{"formula": "w-aluminum nitride", "case": "substitutional calcium impurity at the aluminum site neighboring an interstitial hydrogen atom, charge +1, spin 1/2, about C1 symmetry, nucleus: Al with 4 N at 1.85 to 1.91 Å, 1.91 Å from the atom with the most spin", "xc": "r²SCAN on HSE06 geometries", "quadrupole coupling constant C_Q(²⁷Al) [MHz]": 5.76, "Voronoi spin population of the atom [electrons]": -0.006}